Simulation summary

bulk AlSb (F-43m) in which Te substitutes for 6.25% of the Sb (N_Te = 1.1×10²¹ cm⁻³), periodic dopant array, charge state q = 0, cell fixed to the undoped r2SCAN+rVV10 lattice, no SOC
functional: HSE06 on r²SCAN geometries
remark: not checked against measurements
energy of the L valley above the CBM (undoped): 0.191 eV
change with doping in the height of the L valley above the conduction band edge: -0.003 eV
energy of the Γ valley above the CBM (undoped): 0.524 eV
Δ(EΓ − Ec) of the Γ conduction valley on doping: -0.069 eV

ZnTe (F-43m) with Al on 6.25% of the Zn sites (1.1×10²¹ cm⁻³), periodic array of neutral dopants, at the undoped r2SCAN+rVV10 lattice, no spin-orbit coupling
functional: r2SCAN
remark: not checked against measurements
energy of the L valley above the CBM (undoped): 0.355 eV
change with doping in the height of the L valley above the conduction band edge: -0.016 eV

GaP (space group F-43m) doped with 7.7×10²⁰ cm⁻³ C occupying 3.12% of the Ga sublattice, periodic charge-neutral doping, pristine r2SCAN lattice constants, SOC not included
functional: LAK on r²SCAN geometries
remark: not checked against measurements
energy of the L valley above the CBM (undoped): 0.230 eV
energy of the Γ valley above the CBM (undoped): 0.665 eV

GaAs (space group F-43m) doped with Pb to 1.4×10²¹ cm⁻³ (6.25% substitution of Ga), neutral dopants arranged periodically, fixed undoped r2SCAN cell, without spin-orbit interaction
functional: HSE06 on r²SCAN geometries
remark: not checked against measurements; its carriers are neither clearly free nor bound
energy of the L valley above the CBM (undoped): 0.414 eV

GaSb (space group F-43m) doped with 5.5×10²⁰ cm⁻³ O occupying 3.12% of the Sb sublattice, supercell with periodic neutral dopants, lattice constants from r2SCAN+rVV10 for the undoped host, 3m site, no spin-orbit
functional: TASK on r²SCAN geometries
remark: not checked against measurements; another form is close in energy, and other methods may prefer it; its carriers are neither clearly free nor bound
energy of the L valley above the CBM (undoped): 0.225 eV
Δ-valley energy at 0.81 Γ–X relative to the CBM (undoped): 0.684 eV

GaSb (space group F-43m) doped with 5.5×10²⁰ cm⁻³ Zn occupying 3.12% of the Ga sublattice, periodic dopant array, charge state q = 0, cell fixed to the undoped r2SCAN+rVV10 lattice, no SOC
functional: TASK on r²SCAN geometries
remark: not checked against measurements
energy of the L valley above the CBM (undoped): 0.225 eV
change with doping in the height of the L valley above the conduction band edge: -0.020 eV
Δ-valley energy at 0.81 Γ–X relative to the CBM (undoped): 0.684 eV
change from undoped to doped in the band-edge-referenced energy of the conduction valley 0.81 of the way from the zone centre to X: -0.029 eV

GaSb (space group F-43m) doped with 5.5×10²⁰ cm⁻³ Hg occupying 3.12% of the Ga sublattice, periodic dopant array, charge state q = 0, cell fixed to the undoped r2SCAN+rVV10 lattice, no SOC
functional: TASK on r²SCAN geometries
remark: not checked against measurements
energy of the L valley above the CBM (undoped): 0.225 eV
change with doping in the height of the L valley above the conduction band edge: -0.001 eV
Δ-valley energy at 0.81 Γ–X relative to the CBM (undoped): 0.684 eV
change from undoped to doped in the band-edge-referenced energy of the conduction valley 0.81 of the way from the zone centre to X: -0.002 eV

bulk SiGe (F-43m) in which Mg substitutes for 6.25% of the Si (N_Mg = 1.5×10²¹ cm⁻³), chemically ordered alloy, periodic neutral impurities, r2SCAN lattice of the undoped host, spin-orbit coupling neglected
functional: LAK on r²SCAN geometries
remark: not checked against measurements
energy of the L valley above the CBM (undoped): 0.450 eV

GaSb (F-43m) with Mg on 1.56% of the Ga sites (2.7×10²⁰ cm⁻³), periodic array of neutral dopants, at the undoped r2SCAN+rVV10 lattice, no spin-orbit coupling
functional: TASK on r²SCAN geometries
remark: not checked against measurements
energy of the L valley above the CBM (undoped): 0.217 eV
change with doping in the height of the L valley above the conduction band edge: -0.007 eV
Δ-valley energy at 0.81 Γ–X relative to the CBM (undoped): 0.670 eV
change from undoped to doped in the band-edge-referenced energy of the conduction valley 0.81 of the way from the zone centre to X: -0.011 eV

bulk ZnTe (F-43m) in which P substitutes for 6.25% of the Te (N_P = 1.1×10²¹ cm⁻³), periodic dopant array, charge state q = 0, cell fixed to the undoped r2SCAN+rVV10 lattice, no SOC
functional: r2SCAN
remark: not checked against measurements
energy of the L valley above the CBM (undoped): 0.355 eV
change with doping in the height of the L valley above the conduction band edge: 0.037 eV

GaSb (F-43m) with S on 6.25% of the Sb sites (1.1×10²¹ cm⁻³), periodic array of neutral dopants, at the undoped r2SCAN+rVV10 lattice, no spin-orbit coupling
functional: HSE06 on r²SCAN geometries
remark: not checked against measurements
energy of the L valley above the CBM (undoped): 0.178 eV
change with doping in the height of the L valley above the conduction band edge: 0.348 eV
Δ-valley energy at 0.81 Γ–X relative to the CBM (undoped): 0.527 eV
change from undoped to doped in the band-edge-referenced energy of the conduction valley 0.81 of the way from the zone centre to X: 0.358 eV

GaP (space group F-43m) doped with 7.7×10²⁰ cm⁻³ B occupying 3.12% of the Ga sublattice, periodic charge-neutral doping, pristine r2SCAN lattice constants, SOC not included
functional: r2SCAN
remark: not checked against measurements
energy of the L valley above the CBM (undoped): 0.184 eV
change with doping in the height of the L valley above the conduction band edge: -0.020 eV
energy of the Γ valley above the CBM (undoped): 0.486 eV
Δ(EΓ − Ec) of the Γ conduction valley on doping: 0.021 eV